First-principles data

Task: estimate the HISS result for the (1 1 0) surface of HfMnIrRh [No. 216] (8.9 Å slab).
Answer: electronic density of states near the Fermi level (within about 0.2 eV) 0.361 states/eV per atom, spin polarization near the Fermi level -1.11 % and maximum spin magnetic moment on a single atom 4.473 μ_B

Task: estimate the HSE06 result for MgZnGa$_{2}$Al$_{2}$O$_{8}$ [No. 44].
Answer: theoretical widest band gap in the vicinity of the Fermi level 5.427 eV and theoretical E$_{LUMO}$ − E$_{HOMO}$ 5.427 eV

Task: estimate the HSE06 result for Se substituting for Sb (6-fold site) in InSb-IV [Cmcm] (1 in 12) (remark: doubtful).
Answer: electronic density of states near the Fermi level (within about 0.4 eV) 0.301 states/eV per atom

Q: What does rMS-RPBEl give for neutral interstitial carbon in ordered Sc$_{7}$Hf$_{0.5}$Ti$_{0.5}$ [No. 38] (supercell of 32 atoms)?
A: The electronic density of states near the Fermi level (within about 0.4 eV) is 1.520 states/eV per atom.